Q: What does DFT (r2SCAN) give for a Ga atom (bonded to 4 O; to 5 O without the defect; 2.84 Å from the defect) at interstitial H (charge +1; as a hydroxyl; nearest metals Zn at 2.2 Å, Zn at 2.4 Å, In at 2.5 Å, Ga at 2.7 Å and Ga at 2.8 Å) in InGaZnO4 in the amorphous state (remark: not checked against measurements; a learned potential made the glass; without the cell's charged background, about 0.2 eV higher per unit of positive charge; with the core hole its sign may differ)?
A: The Ga 1s binding energy shift in the initial-state approximation, relative to the Ga mean in the pristine film is 0.03 eV and the ΔE_B(Ga 1s, initial state) with respect to the same site in the defect-free cell is -0.08 eV.

Q: What does DFT (PBEsol) give for the band of the bend of OH bonded to Si (the highest in wavenumber of 4 such; one mode per cell) at the reacting site before the step O-H* + SiMe2(NMe2)2 → O-SiMe(NMe2)2* + CH4 on SiO2 (amorphous, surface OH: 4.1 nm⁻²) (1.5 nm² per periodic cell) (remark: not checked against measurements; one small patch, and a learned potential made the glass)?
A: The infrared band strength per cell for out-of-plane polarisation is 21 km/mol.

Q: What does r2SCAN ΔSCF on r2SCAN+rVV10 geometries give for a surface Hf atom (bonded to 6 O, and to Cl of the adsorbate; 1.6 Å below the adsorbate-free surface's top heavy atom; one of 2 alike) beside the adsorbed product of the step O-H* + TaCl5 → O-TaCl4* + HCl on OH-terminated m-HfO2(-111) (terminal OH: 2.3 nm⁻², bridging OH: 2.3 nm⁻²) (adsorbed at a surface density of 0.76 × 10¹⁴ per cm²) (remark: its lab check passed, but had no case like this; the product may have lower forms; less sure for a transition metal in a compound)?
A: The Hf 4f7/2 chemical shift referenced to the substrate's own Hf 4f7/2 line is 0.23 eV, the Hf 4f7/2 CLS in the initial-state approximation, relative to the substrate peak is 0.18 eV and the Hf 4f7/2 core-level shift from the substrate line (final-state part only) is 0.05 eV.